DFT results

compound; symmetry; system; method; remark; result
SnGe2Se2Te; P3m1; Bi substituting for Ge (site 3 of 4), 6.25% Bi; r2SCAN; -; "unit-cell edge length a 4.116 angstrom; c 22.10 angstrom; average of the 6 shortest interatomic distances from the doping site 3.084 angstrom; volume change per atom 1.517 %"
orthorhombic AgScCdAl; No. 47; -; PBEsol; -; mean atomic volume 18.6 Å³ per atom
Pd2AgZn; Fm-3m; Fe substituting for Pd, 1 in 16; MACE-MPA-0 (machine-learned potential); -; substitution energy E_sub 1.46 eV
Zn2HfO4; C2/m; -; HSE06+BSE; -; n(589 nm) with excitonic effects 2.073
hexagonal ZrCu2Ga; No. 194; Nb_{Zr} defect, 1 of 8 replaced; HSE06; -; substitution energy E_sub 1.22 eV
triclinic Hf3Te; No. 1; neutral V_{Hf} defect (next to 10 Hf and 3 Te), 32-atom simulation cell; HSE06; -; density of states within about 0.4 eV of the Fermi energy 0.534 states/eV per atom
β-germanium nitride; -; Ru_{Ge} defect, 1 of 12 replaced; r2SCAN; -; "unit-cell edge length a 8.021 angstrom; c 3.098 angstrom; average of the 4 shortest interatomic distances from the doping site 1.926 angstrom; volume change per atom 0.742 %"
tetragonal Fe2CoNi4(110) surface; No. 139; 8.7 Å thick film; MEAM (force field); -; surface energy 2.06 J/m²
orthorhombic In4GaTe4Se; No. 44; neutral In_{Te} defect (site 2 of 4), 30-atom supercell, elemental reference states; r2SCAN; -; formation energy E_f 0.45 eV
rhombohedral La2RuSi; No. 160; -; HSE06; doubtful: the average over energy may be far from the value at the Fermi level itself, and can even change the other way; density of states within about 0.4 eV of the Fermi energy 0.814 states/eV per atom
Mo4SSe4Te3; Cm; neutral Mo-on-Se antisite (site 4 of 4), 24-atom cell; HSE06; -; "calculated maximum gap around the Fermi energy 1.010 eV; calculated HOMO-LUMO gap 1.010 eV; M_tot per cell 2 Bohr magnetons; largest local magnetic moment (spin contribution) 2.277 Bohr magnetons"
RbAgZnSe2; C2/m; In substituting for Zn, 1 in 6; PBEsol; -; "calculated maximum gap around the Fermi energy 0.986 eV; calculated HOMO-LUMO gap 0.000 eV"